Relaxed structures from a DFT study of ZnCl2 adsorbed on W(110)

They can include metastable forms and reference structures, such as a clean host or a free molecule. Learned potentials proposed many of the starting structures, and made any amorphous part.

A slab (Cl2W64Zn), relaxed in rev-vdW-DF2 with the first 32 atoms held:
67
Lattice="10.9878 0 0 -3.6626 10.3594 0 0 0 27.5" pbc="T T F"
W 0 0 6
W 2.747 0 6
W 5.494 0 6
W 8.241 0 6
W -0.916 2.59 6
W 1.831 2.59 6
W 4.578 2.59 6
W 7.325 2.59 6
W -1.831 5.18 6
W 0.916 5.18 6
W 3.663 5.18 6
W 6.41 5.18 6
W -2.747 7.769 6
W 0 7.769 6
W 2.747 7.769 6
W 5.494 7.769 6
W 0.916 1.295 8.243
W 3.663 1.295 8.243
W 6.41 1.295 8.243
W 9.156 1.295 8.243
W 0 3.885 8.243
W 2.747 3.885 8.243
W 5.494 3.885 8.243
W 8.241 3.885 8.243
W -0.916 6.475 8.243
W 1.831 6.475 8.243
W 4.578 6.475 8.243
W 7.325 6.475 8.243
W -1.831 9.064 8.243
W 0.916 9.064 8.243
W 3.663 9.064 8.243
W 6.41 9.064 8.243
W 5.481 0.009 10.51
W 8.234 0.006 10.493
W -0.915 2.59 10.489
W 1.824 2.595 10.497
W 4.587 2.582 10.5
W 7.335 2.596 10.475
W -1.813 5.167 10.504
W 0.916 5.179 10.489
W 3.669 5.189 10.463
W 6.415 5.18 10.487
W -2.746 7.764 10.487
W -0.002 7.758 10.475
W 2.739 7.774 10.493
W 5.494 7.769 10.49
W -0.905 10.354 10.5
W 7.319 10.351 10.463
W 0.869 1.224 12.611
W 9.132 1.269 12.65
W 5.518 3.898 12.647
W 8.237 3.866 12.647
W 2.798 3.952 12.611
W -0.899 6.484 12.647
W 1.848 6.507 12.65
W -1.836 9.038 12.647
W 6.423 1.297 12.689
W 4.586 6.477 12.656
W 7.334 6.468 12.661
W 3.719 9.025 12.662
W 0.918 9.051 12.689
W 6.41 9.056 12.656
W 3.593 1.344 12.764
W -0.006 3.889 12.779
Cl 4.998 0.35 14.606
Zn 2.023 2.454 14.711
Cl 0.15 3.779 15.313

A slab (Cl2W64Zn), relaxed in rev-vdW-DF2 with the first 32 atoms held:
67
Lattice="10.9878 0 0 -3.6626 10.3594 0 0 0 27.5" pbc="T T F"
W 0 0 6
W 2.747 0 6
W 5.494 0 6
W 8.241 0 6
W -0.916 2.59 6
W 1.831 2.59 6
W 4.578 2.59 6
W 7.325 2.59 6
W -1.831 5.18 6
W 0.916 5.18 6
W 3.663 5.18 6
W 6.41 5.18 6
W -2.747 7.769 6
W 0 7.769 6
W 2.747 7.769 6
W 5.494 7.769 6
W 0.916 1.295 8.243
W 3.663 1.295 8.243
W 6.41 1.295 8.243
W 9.156 1.295 8.243
W 0 3.885 8.243
W 2.747 3.885 8.243
W 5.494 3.885 8.243
W 8.241 3.885 8.243
W -0.916 6.475 8.243
W 1.831 6.475 8.243
W 4.578 6.475 8.243
W 7.325 6.475 8.243
W -1.831 9.064 8.243
W 0.916 9.064 8.243
W 3.663 9.064 8.243
W 6.41 9.064 8.243
W 8.24 -0.001 10.487
W 10.985 0.005 10.485
W -0.908 2.591 10.484
W 1.834 2.588 10.487
W 4.582 2.585 10.5
W 7.336 2.591 10.485
W -1.829 5.187 10.479
W 0.919 5.179 10.488
W 3.664 5.175 10.487
W 6.408 5.18 10.491
W -2.749 7.772 10.491
W 0.002 7.758 10.478
W 2.741 7.767 10.491
W 5.494 7.769 10.487
W -0.911 10.357 10.499
W 1.825 10.356 10.493
W -0.917 6.47 12.643
W -1.843 9.056 12.644
W 0.911 1.284 12.658
W 3.598 1.34 12.684
W 6.419 1.275 12.699
W 9.149 1.289 12.683
W 0.007 3.875 12.652
W 2.755 3.886 12.659
W 5.5 3.897 12.661
W 8.245 3.904 12.652
W 1.834 6.488 12.656
W 4.578 6.469 12.66
W 7.325 6.468 12.663
W 0.938 9.043 12.679
W 3.722 9.027 12.65
W 6.415 9.072 12.663
Cl 4.858 0.382 14.591
Zn 7.803 2.346 14.849
Cl 7.423 2.443 16.94

A slab (Cl2W64Zn), relaxed in rev-vdW-DF2 with the first 32 atoms held:
67
Lattice="10.9878 0 0 -3.6626 10.3594 0 0 0 27.5" pbc="T T F"
W 0 0 6
W 2.747 0 6
W 5.494 0 6
W 8.241 0 6
W -0.916 2.59 6
W 1.831 2.59 6
W 4.578 2.59 6
W 7.325 2.59 6
W -1.831 5.18 6
W 0.916 5.18 6
W 3.663 5.18 6
W 6.41 5.18 6
W -2.747 7.769 6
W 0 7.769 6
W 2.747 7.769 6
W 5.494 7.769 6
W 0.916 1.295 8.243
W 3.663 1.295 8.243
W 6.41 1.295 8.243
W 9.156 1.295 8.243
W 0 3.885 8.243
W 2.747 3.885 8.243
W 5.494 3.885 8.243
W 8.241 3.885 8.243
W -0.916 6.475 8.243
W 1.831 6.475 8.243
W 4.578 6.475 8.243
W 7.325 6.475 8.243
W -1.831 9.064 8.243
W 0.916 9.064 8.243
W 3.663 9.064 8.243
W 6.41 9.064 8.243
W 2.745 0.002 10.492
W 5.473 0.015 10.507
W 8.233 0.002 10.488
W -0.913 2.589 10.492
W 1.832 2.59 10.498
W 4.575 2.591 10.492
W 7.325 2.59 10.492
W -1.81 5.165 10.507
W 0.917 5.178 10.492
W 3.675 5.198 10.459
W 6.418 5.178 10.488
W -2.743 7.762 10.488
W 0 7.77 10.492
W 2.743 7.777 10.488
W 5.494 7.769 10.489
W 7.312 10.342 10.459
W 0.862 1.217 12.594
W 2.802 3.962 12.594
W 4.58 6.478 12.644
W 6.407 9.061 12.645
W 6.409 1.304 12.652
W 9.138 1.278 12.652
W 5.514 3.902 12.651
W 8.245 3.875 12.653
W -0.906 6.474 12.653
W 1.841 6.498 12.652
W 7.329 6.472 12.665
W -1.841 9.039 12.651
W 0.906 9.062 12.652
W 3.66 9.067 12.664
W 3.65 1.304 12.814
W 0.011 3.878 12.814
Zn 1.862 2.57 14.689
Cl 3.739 1.233 15.37
Cl -0.003 3.878 15.382
